According to PET-OMat-S (machine-learned potential), CoPdNi2Si8 in No. 8 has an atomic volume of 13.8 Å³/atom.
At the PET-OMAD-S (machine-learned potential) level, Al2B3N4P in Cm shows a softest optical mode frequency at q = 0 (negative if unstable) of 173.8 cm-1.